Calculated properties

amorphous HfO<sub>2</sub> with 6.7 OH/nm², tetrakis(ethylmethylamido)hafnium adsorbed on a full inhibitor layer of (dimethylamino)trimethylsilane (bound by SiMe3(NMe2) + H* → SiC3H9* + C2H7N; 2.5 per nm²), 1.19 nm² cell, gas at 10 Pa
functional: transition-state theory on r2SCAN+rVV10
remark: not checked against measurements; one patch of a glass that a learned potential made; with estimated vibrations
log₁₀ of the equilibrium fractional surface coverage of the undissociated molecule at 250 °C, reactions excluded: -8.1

amorphous SiO<sub>2</sub> with 4.1 OH/nm², (1-ethyl-1,4-cyclohexadiene)(ethylbenzene)ruthenium adsorbed on a full inhibitor layer of bis(dimethylamino)dimethylsilane (bound by SiMe2(NMe2)2 + H* → SiC4H12N* + C2H7N; 2.1 per nm²), 1.45 nm² cell, gas at 10 Pa
functional: transition-state theory on rev-vdW-DF2//r2SCAN+rVV10
remark: not checked against measurements; one patch of a glass that a learned potential made; the slab has a lower form; with estimated vibrations
log₁₀ of the equilibrium fractional surface coverage of the undissociated molecule at 250 °C, reactions excluded: -8.5

W(110) (clean surface), H2O adsorbed on a full inhibitor layer of butanal (bound by butanal → C4H7O* + ½ H2; 4.0 per nm²), 1.48 nm² cell, gas at 10 Pa
functional: transition-state theory on r2SCAN+rVV10
remark: this method missed its lab check on layers' densities and losses
log₁₀ of the equilibrium fractional surface coverage of the undissociated molecule at 250 °C, reactions excluded: -5.6

Mo(110) (clean surface), bis(acetylacetonato)dioxomolybdenum adsorbed on a full inhibitor layer of acetylacetone (enol) (bound by Hacac → C5H7O2* + ½ H2; 3.3 per nm²), less one molecule per cell,, 1.54 nm² cell, gas at 10 Pa
functional: transition-state theory on r2SCAN+rVV10
remark: not checked against measurements; the inhibitors move aside, over an unknown barrier; with estimated vibrations
log₁₀ of the equilibrium fractional surface coverage of the undissociated molecule at 250 °C, reactions excluded: 0.0

native cobalt oxide, modelled as wurtzite CoO(0001) with 5.7 bridging OH/nm², acetic acid adsorbed, 1.40 nm² cell, gas at 10 Pa
functional: transition-state theory on rev-vdW-DF2//r2SCAN+rVV10
remark: not checked against measurements; this method nearly closes the oxide's gap
log₁₀ of the equilibrium fractional surface coverage of the undissociated molecule at 250 °C, reactions excluded: -7.1

bare Ru(10-10), MoO2Cl2 adsorbed, 0.92 nm² cell, gas at 10 Pa
functional: transition-state theory on optB88-vdW//r2SCAN+rVV10
remark: not checked against measurements; its electronic state is in doubt; r2SCAN+rVV10's magnetism here may be an artefact
log₁₀ of the equilibrium fractional surface coverage of the undissociated molecule at 250 °C, reactions excluded: 0.0

β-Si<sub>3</sub>N<sub>4</sub>(0001) with 6.0 OH/nm² and 6.0 NH/nm², acetic acid adsorbed, 1.50 nm² cell, gas at 10 Pa
functional: transition-state theory on ωB97M-V//r2SCAN+rVV10
remark: not checked against measurements; the slab has a lower form
log₁₀ of the equilibrium fractional surface coverage of the undissociated molecule at 250 °C, reactions excluded: -5.3

Cu<sub>2</sub>O(100) with a bridging OH density of 5.6 nm⁻², as a model of the native oxide on Cu, bis(ethylcyclopentadienyl)ruthenium adsorbed on a full inhibitor layer of (dimethylamino)trimethylsilane (bound by SiMe3(NMe2) + H* → SiC3H9* + C2H7N; 2.8 per nm²), 1.43 nm² cell, gas at 10 Pa
functional: transition-state theory on HSE06-D3(BJ)//r2SCAN+rVV10
remark: not checked against measurements; with estimated vibrations
log₁₀ of the equilibrium fractional surface coverage of the undissociated molecule at 250 °C, reactions excluded: -7.9

clean TiN(100), MoO2Cl2 adsorbed on a full inhibitor layer of butyltrihydroxysilane (bound by Si(nBu)(OH)3 → SiC4H11O3* + ½ H2; 5.6 per nm²), 1.78 nm² cell, gas at 10 Pa
functional: transition-state theory on rev-vdW-DF2//r2SCAN+rVV10
remark: not checked against measurements; with estimated vibrations
log₁₀ of the equilibrium fractional surface coverage of the undissociated molecule at 400 °C, reactions excluded: -10.9

clean, unfunctionalized surface of amorphous Al<sub>2</sub>O<sub>3</sub>, tetrakis(ethylmethylamido)hafnium adsorbed, 1.11 nm² cell, gas at 10 Pa
functional: transition-state theory on HSE06-D3(BJ)//r2SCAN+rVV10
remark: not checked against measurements; crowded by its periodic images; includes a rearrangement of the surface; one patch of a glass that a learned potential made
log₁₀ of the equilibrium fractional surface coverage of the undissociated molecule at 250 °C, reactions excluded: 0.0

Cu(111) (clean surface), tetrakis(dimethylamido)hafnium adsorbed on a full inhibitor layer of acetylacetone (enol) (bound by Hacac → C5H7O2* + ½ H2; 2.7 per nm²), less one molecule per cell,, 1.48 nm² cell, gas at 10 Pa
functional: transition-state theory on r2SCAN+rVV10
remark: not checked against measurements; the inhibitors move aside, over an unknown barrier; with estimated vibrations
log₁₀ of the equilibrium fractional surface coverage of the undissociated molecule at 250 °C, reactions excluded: -7.1

amorphous WO<sub>3</sub> with 4.1 × 10¹⁴ OH/cm² (model of W native oxide), H2O adsorbed on a full inhibitor layer of butanethiol (bound by BuSH + OH* → C4H9S* + H2O; 4.1 per nm²), 1.46 nm² cell, gas at 10 Pa
functional: transition-state theory on r2SCAN+rVV10
remark: this method missed its lab check on layers' densities and losses; one patch of a glass that a learned potential made
log₁₀ of the equilibrium fractional surface coverage of the undissociated molecule at 250 °C, reactions excluded: -6.0

hydroxylated monoclinic ZrO<sub>2</sub>(-111) with 4.5 bridging OH nm⁻², MoOCl4 adsorbed, 1.33 nm² cell, gas at 10 Pa
functional: transition-state theory on HSE06-D3(BJ)//r2SCAN+rVV10
remark: not checked against measurements; includes a rearrangement of the surface
log₁₀ of the equilibrium fractional surface coverage of the undissociated molecule at 250 °C, reactions excluded: 0.0

(0001) face of 4H-SiC with a single OH on every outermost silicon, MoO2Cl2 adsorbed, 0.98 nm² cell, gas at 10 Pa
functional: transition-state theory on HSE06-D3(BJ)//r2SCAN+rVV10
remark: not checked against measurements; on the hexagonally stacked one of this polytype's two terraces
log₁₀ of the equilibrium fractional surface coverage of the undissociated molecule at 250 °C, reactions excluded: -8.3

amorphous TiO<sub>2</sub> with 4.1 OH/nm², bis(ethylcyclopentadienyl)ruthenium adsorbed on a full inhibitor layer of ethanol (bound by EtOH + OH* → C2H5O* + H2O; 4.1 per nm²), 1.46 nm² cell, gas at 10 Pa
functional: transition-state theory on rev-vdW-DF2//r2SCAN+rVV10
remark: not checked against measurements; one patch of a glass that a learned potential made; with estimated vibrations
log₁₀ of the equilibrium fractional surface coverage of the undissociated molecule at 250 °C, reactions excluded: -8.8

Si(100)(2×1) saturated with one OH/H pair per dimer (all OH on one side of the row), MoO2Cl2 adsorbed, 1.18 nm² cell, gas at 10 Pa
functional: transition-state theory on rev-vdW-DF2//r2SCAN+rVV10
remark: not checked against measurements
log₁₀ of the equilibrium fractional surface coverage of the undissociated molecule at 250 °C, reactions excluded: -6.9

amorphous Ta<sub>2</sub>O<sub>5</sub> with 4.7 OH/nm², methoxo(methyl)bis(methylcyclopentadienyl)hafnium adsorbed, 1.27 nm² cell, gas at 10 Pa
functional: transition-state theory on rev-vdW-DF2//r2SCAN+rVV10
remark: not checked against measurements; one patch of a glass that a learned potential made; the adsorbed molecule has a nearly broken bond; the slab has a lower form
log₁₀ of the equilibrium fractional surface coverage of the undissociated molecule at 250 °C, reactions excluded: -3.3